Computed values

NiEuSi$_{3}$ (space group I4mm, tetragonal) was studied in GGA-PBE, where its highest magnetic moment on any atom equals 6.59 μB, its spontaneous magnetization equals 0.94 T, its absolute value of the spin polarization at E$_{F}$ equals 35 % and its lowest energy among non-FM spin configurations, referenced to FM equals 5 meV per magnetic atom.